First-principles data

Calculations on the (010) surface of Ca₂MgWN₄ (Pmn2₁, No. 31) (12.8 Å film) with HSE06 yield an E_surf of 0.92 J m-2.
With mBEEF, we obtain for Mg2CdZnTe4 (R3m) an orientationally averaged effective hole mass (harmonic average) of 0.358 m_0.